amorphous InGaZnO₄ generated with a cooling rate of 270 K/ps, Zn atom (bonded to 5 O; 3.33 Å from the defect) at an O vacancy holding one H (charge -1; as H on metal; the missing O was bonded to 1 In, 1 Ga and 2 Zn; nearest metals Zn at 1.7 Å, Zn at 1.8 Å, Ga at 1.8 Å, In at 2.6 Å and Zn at 3.3 Å) by DFT-r2SCAN (remark: not checked against measurements; a learned potential made the glass; it may ionize in a larger cell; metals trap two of the electrons, and in HSE06 such forms are almost never as stable as charge +1; without the cell's charged background, about 0.2 eV higher per unit of positive charge; with the core hole its sign may differ) => Zn 1s XPS binding energy shift (initial-state approximation) referenced to the mean of all Zn sites in the defect-free film -0.46 eV, Zn 1s binding energy shift without final-state effects, relative to the same atom in the absence of the defect -0.11 eV
the transition state of the gas-phase reaction MoO2Br2 + SiCl(OSiH3)3 → MoO2BrCl + SiBr(OSiH3)3, singlet path; second reactant: a molecular model of a chloride; surface modeled: silica by ωB97X-D3(BJ) => magnitude of ν_imag 96 cm^-1, Hirshfeld charge of the first reactant fragment 0.03 e
a free-standing (101) film of 6 cation layers cut from polar orthorhombic (Pca21) HfO2, polar axis c, bare by one-shot HSE06 on r²SCAN+rVV10 orbitals and geometries (remark: not checked against measurements; it may have no barrier to the lower form; only metastable; the k-mesh can miss a band edge) => ionisation potential at the positive polar surface 5.22 eV, ionization energy of the negative polar surface 7.31 eV, electron affinity χ of the positively poled surface 1.41 eV, electron affinity of the negative polar surface 3.49 eV, calculated E_gap (counting any surface states) 3.81 eV
amorphous indium gallium zinc oxide with an atomic ratio of In:Ga:Zn = 3:1:1, O atom (of a hydroxyl; neighbours Zn at 1.97 Å (which has 4 O), In at 2.20 Å (6 O); H at 0.988 Å; 0.99 Å from the defect) at interstitial H (charge +1; as a hydroxyl; nearest metals Zn at 2.4 Å, In at 2.6 Å, Ga at 2.7 Å, In at 3.1 Å and In at 3.1 Å) by LAK on r²SCAN geometries (remark: such values missed their lab check; a learned potential made the glass) => ¹⁷O C_Q -5.11 MHz, electric field gradient asymmetry parameter 0.54
gas-phase dissociative electron attachment e⁻ + pyrazole → C3H3N2⁻ (SMILES C1=C[N]N=C1) + H by ωB97M-V//ωB97X-D3(BJ) (remark: not checked against measurements) => thermochemical onset at 0 K 1.76 eV
interstitial F in a non-crystalline In-Ga-Zn mixed oxide (In:Ga:Zn = 2:1:2 by moles of metal), charge -1, as a fluoride ion, with F bonded to Ga at 2.09 Å, Zn at 2.10 Å, In at 2.35 Å by DFT-r2SCAN (remark: a learned potential made the glass) => harmonic wavenumber of the highest localised defect vibration (host immobilised) 377 cm^-1, Bader partial charge on that fluorine -0.82 e
HCN adsorbed on Al-terminated θ-CuAl2(001) by detailed balance with unit sticking on r²SCAN+rVV10//rev-vdW-DF2 (remark: the same calculation in rev-vdW-DF2 missed its lab check on binding energies; the surface itself rearranges) => log10 k_des(200 °C) in s⁻¹ -0.8, log10 k_des(300 °C) in s⁻¹ 2.4, log10 k_des(400 °C) in s⁻¹ 4.5
gaseous Cd(OH)⁻, singlet, anion of: hydroxocadmium by ωB97X-D3(BJ) => Cd–O separation 2.214 Å
CH₃NCH₂* → CH₂NCH₂* + H* on the Si-terminated tetragonal WSi₂(112) surface by r²SCAN+rVV10//rev-vdW-DF2 (remark: the same calculation in rev-vdW-DF2 missed its lab check) => transition-state energy referenced to the vapour-phase reactant -1.20 eV
monoclinic HfO2(001) between TaN(001) electrodes, Ta atom (bonded to 6 N at 2.02 to 2.44 Å and 2 Ta at 2.72 to 2.76 Å; 2.0 Å into the electrode from the electrode's outer plane) in a stack by r²SCAN ΔSCF (remark: atoms' shifts narrowly missed their lab check; one small model of the interface; the stack has a lower, rebuilt form) => Ta 4f binding energy relative to gas-phase TaF₅ (solid referenced to the Fermi level, gas to the vacuum level) -12.18 eV, shift in Ta 4f binding energy from its average over the electrode's interior tantalum atoms -0.23 eV
Y-substituted GaN in the zinc blende structure, with an Y cation site fraction of 4.17%, stress-free, one quasi-random Ga46Y2N48 cell by HSE06 on r²SCAN+rVV10 geometries (remark: not checked against measurements) => valence-band maximum relative to that of the wurtzite phase, aligned at the anions 0.01 eV, lowest unoccupied level relative to that of the wurtzite phase, aligned at the anions -0.18 eV
TiSi₂ (space group Fddd), migration of the iron interstitial, axes a < b < c by RPBE on r²SCAN geometries (remark: not checked against measurements) => migration barrier in all three dimensions 1.48 eV, transition-state solution energy of Fe, highest saddle, vs. elemental bulk Fe 2.77 eV